Calculated properties

Q: What does PBEsol+DMFT give for CsTl2NbSe4 in I-42m?
A: The maximum PM-phase persistent d-shell moment is 0.000 μ_B and the largest instantaneous d-shell magnetic moment is 1.672 μ_B.

Q: What does PBEsol+DMFT give for TiAlO₃ in Pnma, #62 (+4.5% (001) biaxial strain)?
A: The maximum PM-phase persistent d-shell moment is 0.969 μ_B and the largest instantaneous d-shell magnetic moment is 1.311 μ_B.

Q: What does PBEsol+DMFT give for TaNiTe5 in Cmcm?
A: The maximum PM-phase persistent d-shell moment is 0.056 μ_B, the largest instantaneous d-shell magnetic moment is 0.998 μ_B and the quasiparticle mass enhancement 1/Z is 1.053.

Task: estimate the PBEsol+DMFT result for trigonal V<sub>4</sub>ZrS<sub>10</sub> in P-3m1, No. 164.
Answer: maximum PM-phase persistent d-shell moment 0.634 μ_B, largest instantaneous d-shell magnetic moment 1.868 μ_B and quasiparticle mass enhancement 1/Z 1.569

Q: What does PBEsol+DMFT give for trigonal RbCrVCl<sub>6</sub> in P-31c, No. 163 (+1% equibiaxial strain in (0001))?
A: The maximum PM-phase persistent d-shell moment is 3.004 μ_B and the largest instantaneous d-shell magnetic moment is 3.125 μ_B.

Q: What does PBEsol+DMFT give for cubic NbCo<sub>2</sub>Si in Fm-3m, No. 225?
A: The maximum PM-phase persistent d-shell moment is 0.529 μ_B, the largest instantaneous d-shell magnetic moment is 1.685 μ_B and the quasiparticle mass enhancement 1/Z is 1.814.

Task: estimate the PBEsol+DMFT result for Co7RhNi2 in P3m1.
Answer: maximum PM-phase persistent d-shell moment 1.043 μ_B, largest instantaneous d-shell magnetic moment 1.692 μ_B and quasiparticle mass enhancement 1/Z 2.265

Task: estimate the PBEsol+DMFT result for Nb2CS2 in R-3m.
Answer: maximum PM-phase persistent d-shell moment 0.076 μ_B, largest instantaneous d-shell magnetic moment 1.659 μ_B and quasiparticle mass enhancement 1/Z 1.048

Q: What does PBEsol+DMFT give for monoclinic Sc<sub>3</sub>TiN<sub>4</sub> in P2/c, No. 13 (using the Sc<sub>3</sub>CrN<sub>4</sub> cell parameters)?
A: The maximum PM-phase persistent d-shell moment is 0.063 μ_B, the largest instantaneous d-shell magnetic moment is 1.345 μ_B and the quasiparticle mass enhancement 1/Z is 1.071.

Q: What does PBEsol+DMFT give for tetragonal TiAg<sub>3</sub> in I4/mmm, No. 139?
A: The maximum PM-phase persistent d-shell moment is 0.788 μ_B, the largest instantaneous d-shell magnetic moment is 1.847 μ_B and the quasiparticle mass enhancement 1/Z is 1.657.

Task: estimate the PBEsol+DMFT result for tetragonal Ru<sub>2</sub>CoPt<sub>4</sub>Ti in P4/mmm, No. 123 (remark: not the ground state).
Answer: maximum PM-phase persistent d-shell moment 1.364 μ_B, largest instantaneous d-shell magnetic moment 1.835 μ_B and quasiparticle mass enhancement 1/Z 2.045

Task: estimate the PBEsol+DMFT result for FeSi-type CrGe (uniaxial strain ∥ [111]: -1.5%).
Answer: maximum PM-phase persistent d-shell moment 0.899 μ_B, largest instantaneous d-shell magnetic moment 2.187 μ_B and quasiparticle mass enhancement 1/Z 1.938